{"compound": "Ta2PtAl3", "space_group": "R-3m", "system": "neutral Pt vacancy, 24-atom cell, from the pure elements", "method": "r2SCAN meta-GGA", "formation energy [eV]": 3.40}
{"compound": "Cd5Hg2Se7", "space_group": "P1, No. 1", "system": "neutral mercury self-interstitial (Hg_i), 28-atom supercell, elemental reference states", "method": "DFT-LDA", "remark": "doubtful: it includes the strain energy of another functional's geometry", "formation energy [eV]": 1.44}
{"compound": "IrRhCoAl3", "space_group": "Pmm2, No. 25", "system": "neutral cobalt monovacancy (V_Co) (site 1 of 2), 48-atom supercell, elemental reference states", "method": "N12", "remark": "doubtful: it includes the strain energy of another functional's geometry", "formation energy [eV]": 1.52}
{"compound": "GaAl2N2As", "space_group": "P3m1, No. 156", "system": "neutral nitrogen monovacancy (V_N) (site 1 of 4), 48-atom supercell, elemental reference states", "method": "GGA-PBEsol", "formation energy [eV]": 2.20}
{"compound": "Li2TaNbO6", "space_group": "Pmm2, No. 25", "system": "neutral niobium on the tantalum site (Nb_Ta), 40-atom supercell, elemental reference states", "method": "SevenNet-l3i5 (machine-learned potential)", "formation energy [eV]": 1.11}
{"compound": "CdZn3Sn2O8", "space_group": "R-3m, No. 166", "system": "neutral oxygen monovacancy (V_O) (next to 1 Sn and 3 Zn), 28-atom supercell, elemental reference states", "method": "HSE06 hybrid DFT", "remark": "doubtful: it includes the strain energy of another functional's geometry", "formation energy [eV]": 2.84}
{"compound": "ScSbSeTe2", "space_group": "C2/m, No. 12", "system": "neutral tellurium monovacancy (V_Te) (next to 3 Sb), 30-atom supercell, elemental reference states", "method": "HSE06+D3(BJ)", "remark": "doubtful: it includes the strain energy of another functional's geometry", "formation energy [eV]": 1.96}
{"compound": "FrSrF3", "space_group": "Pm-3m, No. 221", "system": "neutral fluorine monovacancy (V_F), 35-atom supercell, elemental reference states", "method": "r²SCAN+D4", "formation energy [eV]": 6.57}
{"compound": "Ca2Pt3NiSi4", "space_group": "P-4m2, No. 115", "system": "neutral nickel on the silicon site (Ni_Si) (site 1 of 3), 30-atom supercell, elemental reference states", "method": "r2SCAN meta-GGA", "formation energy [eV]": 0.95}
{"compound": "Y2ScGaN4", "space_group": "C2/m, No. 12", "system": "neutral yttrium monovacancy (V_Y), 32-atom supercell, elemental reference states", "method": "MACE-MPA-0+D3(BJ) (machine-learned potential)", "formation energy [eV]": 6.27}
{"compound": "Sc2Zn2Sn", "space_group": "P4/mbm, No. 127", "system": "neutral tin monovacancy (V_Sn), 30-atom supercell, elemental reference states", "method": "mBEEF", "remark": "doubtful: it includes the strain energy of another functional's geometry", "formation energy [eV]": 2.52}
{"compound": "HfZr3WC5", "space_group": "R3m", "system": "neutral Hf-on-Zr antisite (site 2 of 3), 30-atom cell, from the pure elements", "method": "PET-MAD-S 1.6 (machine-learned potential)", "remark": "doubtful: the cells may differ in a second way, such as a distortion that only some of them made, so their differences needn't come from the stated change", "formation energy [eV]": -0.20}